Calculated properties

| Formula | Space group | System | Theory | Remark | Result |
|---|---|---|---|---|---|
| InNbO4 | P2/c | +3.6% shear strain between [001] and [010] | DFT-PBE | - | calculated band-gap energy 3.12 eV |
| TiPtTe4 | P2/m | - | PBE+D3(BJ) | - | average DOS within approximately ±0.2 eV of the Fermi level 0.591 states/eV per atom; spin polarisation in the vicinity of the Fermi level 19.21 %; maximum site-projected spin moment 0.183 μ_B |
| KNi2PBr | I4mm | - | TPSS | - | average DOS within approximately ±0.2 eV of the Fermi level 0.690 states/eV per atom |
| PbTiO3 | Amm2 | - | GW (G₀W₀@LDA) | - | calculated band-gap energy 3.36 eV |
| HfSn3S7Se | Pm | - | optB88-vdW | without LO-TO splitting | highest phonon wavenumber at q = 0 (without LO–TO splitting) 330 cm^-1 |
| CdZn2S3 | P3m1 | +1.2% equibiaxial strain in (0001) | GW (G₀W₀@PBEsol) | - | calculated band-gap energy 2.18 eV |
| WZrS3Se | P3m1 | - | r2SCAN+rVV10 | - | average DOS within approximately ±0.2 eV of the Fermi level 0.267 states/eV per atom |
| Mg2TiSiO6 | R3 | -0.8% equibiaxial strain in (10-10) | mBJ | doubtful | reciprocal of the direction-averaged inverse hole effective mass 2.048 mₑ |